According to transition-state theory with Eckart tunneling on ωB97M-V//ωB97X-D3(BJ), the formation of Pt(N(CH3)2)Cl(CO)2 and SiH3Cl from PtCl2(CO)2 and SiH3N(CH3)2 by gas-phase ligand exchange (remark: not checked against measurements) has a log10 of the fraction of collisions leading to reaction at 100 °C (high-pressure limit) of -13.9, a log10 of the fraction of collisions leading to reaction at 200 °C (high-pressure limit) of -12.5, a log10 of the fraction of collisions leading to reaction at 300 °C (high-pressure limit) of -11.6 and a log10 of the fraction of collisions leading to reaction at 400 °C (high-pressure limit) of -10.9.

According to transition-state theory with Eckart tunneling on ωB97M-V//ωB97X-D3(BJ), the gas-phase protolysis In(CH3)3 + HI → In(CH3)2I + CH4 (remark: this method missed its lab check on rates) has a log10 of the fraction of collisions leading to reaction at 100 °C (high-pressure limit) of -6.5, a log10 of the fraction of collisions leading to reaction at 200 °C (high-pressure limit) of -6.0, a log10 of the fraction of collisions leading to reaction at 300 °C (high-pressure limit) of -5.7 and a log10 of the fraction of collisions leading to reaction at 400 °C (high-pressure limit) of -5.4.

According to transition-state theory on rev-vdW-DF2//r2SCAN+rVV10, the reaction N-H* + MoO2(acac)2 → N-MoO2(acac)* + Hacac (MoO2(acac)2 = bis(acetylacetonato)dioxomolybdenum) at a full inhibitor layer of acetylacetone (enol) (bound by Hacac + NH2* → C5H7O2* + NH3; 3.4 per nm²) on amorphous Si3N4 with 4.3 NH2 and 4.3 NH per nm² (1.16 nm² cell, gas at 10 Pa) (remark: not checked against measurements; from a constrained structure, not a true saddle; its edge-sharing tetrahedra may be unusually reactive; one patch of a glass that a learned potential made; the slab has a lower form; with estimated vibrations) has a base-10 logarithm of the reactive sticking coefficient, 250 °C of -43.7.

At the transition-state theory on r2SCAN+rVV10 level, the reaction MeSO3H → O3SMe* + H* (by O-H scission; MeSO3H = methanesulfonic acid) on bare (110) face of tungsten (surface cell area 1.13 nm², p = 10 Pa) (remark: this method missed its lab check on sticking probabilities; a lower, reacted state exists; an upper limit; no saddle was found) shows a base-10 logarithm of the reactive sticking coefficient, 250 °C of 0.0.

According to transition-state theory on r2SCAN+rVV10, the reaction O-H* + Hf(NEtMe)4 → O-Hf(NEtMe)3* + HNEtMe (Hf(NEtMe)4 = tetrakis(ethylmethylamido)hafnium) on amorphous Si2N2O with 1.7 NH2, 3.4 OH and 3.4 NH per nm² (1.18 nm² cell, gas at 10 Pa) (remark: this method missed its lab check on sticking probabilities; an upper limit; its edge-sharing tetrahedra may be unusually reactive; no saddle was found; one patch of a glass that a learned potential made; the slab has a lower form) has a base-10 logarithm of the reactive sticking coefficient, 250 °C of 0.0.

According to transition-state theory with Eckart tunneling on ωB97M-V//ωB97X-D3(BJ), the gas-phase ligand exchange RhCl(CO)2 + AlH(CH3)2 → RhH(CO)2 + Al(CH3)2Cl (remark: not checked against measurements; in ωB97M-V at 300 °C it's limited by collisions, so only an upper bound; overstated, as the saddle lies below the reactants; the pair may be trapped as a complex) has a log10 of the fraction of collisions leading to reaction at 100 °C (high-pressure limit) of 0.0, a log10 of the fraction of collisions leading to reaction at 200 °C (high-pressure limit) of 0.0, a log10 of the fraction of collisions leading to reaction at 300 °C (high-pressure limit) of 0.0 and a log10 of the fraction of collisions leading to reaction at 400 °C (high-pressure limit) of 0.0.

At the transition-state theory with Eckart tunneling on ωB97M-V//ωB97X-D3(BJ) level, the gas-phase reaction CoCp(CO) + SiF(OH)(OSiH3)2 → CoH(OSiF(OSiH3)2)Cp(CO) (second reactant: a molecular model of a silanol beside a fluoride; surface modeled: silica) (remark: not checked against measurements; needs a change of spin, so may be far slower) shows a base-10 logarithm of the high-pressure-limit probability of reaction per collision on the singlet potential energy surface at 100 °C of -20.2, a base-10 logarithm of the high-pressure-limit probability of reaction per collision on the singlet potential energy surface at 200 °C of -17.8, a base-10 logarithm of the high-pressure-limit probability of reaction per collision on the singlet potential energy surface at 300 °C of -16.2 and a base-10 logarithm of the high-pressure-limit probability of reaction per collision on the singlet potential energy surface at 400 °C of -15.1.

At the transition-state theory with Eckart tunneling on ωB97M-V//ωB97X-D3(BJ) level, the insertion channel of the gas-phase SiCl2 + SiF4 reaction leading to SiCl2FSiF3 (remark: this method missed its lab check on rates; may be far slower at low pressure) shows a log10 of the fraction of collisions leading to reaction at 100 °C (high-pressure limit) of -15.5, a log10 of the fraction of collisions leading to reaction at 200 °C (high-pressure limit) of -13.2, a log10 of the fraction of collisions leading to reaction at 300 °C (high-pressure limit) of -11.7 and a log10 of the fraction of collisions leading to reaction at 400 °C (high-pressure limit) of -10.6.